First-principles data

Compound, Symmetry, System, Method, Quadrupole coupling eQVzz/h of ⁶⁹Ga [MHz], Net spin on the atom (in its Voronoi cell) [electrons]
wurtzite GaN, P63mc, "Ca on Ga's site next to Sc on Ga's site, charge +1, spin 1, about Cs symmetry, nucleus: Ga with 4 N at 1.93 to 1.96 Å, 1.96 Å from the atom with the most spin, mean of 2 alike", PBEsol on HSE06 geometries, 13.9, -0.002